DFT results

r2SCAN ΔSCF on r2SCAN+rVV10 geometries gives a surface Mo atom (bonded to 2 O and 10 Mo, and to O of the adsorbate; 1.1 Å below the adsorbate-free surface's top heavy atom) beside intact adsorbed OH on Mo(110), with half a layer of O in threefold hollows (2×1) (coverage 0.89 per nm²) an EB(Mo 3d5/2) (EF = 0, calibrated to one experimental line) of 228.42 eV, a molybdenum 3d5/2 core-electron binding energy shift (ΔCEBE) from the same level in the substrate of 0.53 eV, a ΔBE_initial(Mo 3d5/2) vs. substrate peak of 0.66 eV and a final-state relaxation term in BE(Mo 3d5/2) − BE(substrate Mo 3d5/2) of -0.13 eV.